Simulation summary

| compound | space group | theory | result |
|---|---|---|---|
| triclinic MgGa₂Se₂Te₂ | No. 1 | GGA-PBEsol | harmonic average of the effective mass of holes over crystal directions 0.583 m_0; isotropic shear modulus μ (Hill approximation) 16.62 GPa; VRH-averaged elastic modulus E 42.32 GPa; ν_H 0.273; v_L (polycrystal) 3.313 km s⁻¹ |
| triclinic Ag₄Sn₂Se₃STe₂ | No. 1 | r²SCAN | harmonic average of the effective mass of holes over crystal directions 0.170 m_0; highest zone-center phonon frequency of the computed cell 336.0 1/cm; formation energy referenced to the Cmc21 phases of Ag₂SnSe₂Te and Ag₂SnS₂Te -0.166 meV atom⁻¹ |